Simulation summary

When a substitutional nickel impurity at the carbon site in 4H-carborundum (No. 186) (4H phase, k site of the C sublattice, net charge +2, off-center relaxation of Ni to a vacancy–interstitial-type geometry, N_def = 1 x 10^20 cm^-3, no phonon scattering by free electrons or holes, RTA solution at T = 300 K) is calculated with HSE06 (partly with r2SCAN force constants) + T-matrix and Boltzmann transport (remark: the same calculation in r2SCAN missed its lab check on dopants that give free carriers; the defect's scattering is probably a little low; from a small supercell, whose images affect the defect strongly), the 50% accumulation frequency of the lattice thermal conductivity is 2.1 THz and the phonon MFP at 50% thermal conductivity accumulation is 1800 nm.